| Compound | System | Method | Remark | Thermodynamic threshold energy at 0 K [eV] |
|---|---|---|---|---|
| gas-phase dissociative ionization e⁻ + Mo(PMe3) → Mo + PMe3⁺ + 2 e⁻ | - | CCSD(T)//ωB97X-D3(BJ) | not checked against measurements; a ground state's spin is unsure | 8.28 |
| electron ionization of gaseous BCl(OH₂) with neutral loss of BCl to leave H₂O⁺ and 2 free electrons | - | r2SCAN-D4//ωB97X-D3(BJ) | not checked against measurements | 12.47 |
| gas-phase dissociative electron attachment e⁻ + tBuSH → (CH3)2CSH⁻ + CH3 | parent molecule: tert-butanethiol | B2GP-PLYP-D3(BJ)//ωB97X-D3(BJ) | not checked against measurements | 2.87 |
| gas-phase electron-impact dissociative ionization CHFBr + e⁻ → F⁺ + CHBr + 2e⁻ | - | CCSD(T)//ωB97X-D3(BJ) | not checked against measurements; a ground state's spin is unsure; spin-contaminated | 22.09 |
| gas-phase dissociative ionization e⁻ + Cu(dmap)2 → Cu(dmap)⁺ + dmap + 2 e⁻ | dmap: 1-dimethylamino-2-propoxo | PBE0-D3(BJ)//ωB97X-D3(BJ) | not checked against measurements | 10.46 |
| gas-phase electron-impact dissociative ionization CrO₂H₂ + e⁻ → H⁺ + CrO₂H + 2e⁻ | - | CCSD(T)//ωB97X-D3(BJ) | not checked against measurements; some of this molecule's thresholds have a large triples correction | 16.02 |
| the gas-phase dissociative electron attachment e⁻ + CF3CF=CHF → CF3CFCF + H⁻ | parent molecule: (Z)-1,2,3,3,3-pentafluoropropene | PBE0-D3(BJ)//ωB97X-D3(BJ) | not checked against measurements | 4.21 |
| the gas-phase dissociative ionization e⁻ + TiCl2(NEt2) → TiCl(NEt2)⁺ + Cl + 2 e⁻ | - | r2SCAN-D4//ωB97X-D3(BJ) | not checked against measurements | 11.10 |
| dissociative attachment process e + GaFI₂ → F⁻ + GaI₂ in the gas phase | - | PBE0-D3(BJ)//ωB97X-D3(BJ) | not checked against measurements | 1.64 |
| gas-phase dipolar dissociation e⁻ + AlF₃(C₂H₄) → AlF₃⁻ + C₂H₄⁺ + e⁻ | - | r2SCAN-D4//ωB97X-D3(BJ) | not checked against measurements | 9.86 |
| the gas-phase ion-pair formation e⁻ + MgCl(OtBu) → MgCl⁻ + OtBu⁺ (rearranged) + e⁻ | - | PBE0-D3(BJ)//ωB97X-D3(BJ) | not checked against measurements | 8.25 |
| gas-phase ion-pair formation e⁻ + MoCp2Br → MoCpBr⁺ + Cp⁻ + e⁻ | - | ωB97M-V//ωB97X-D3(BJ) | not checked against measurements | 8.51 |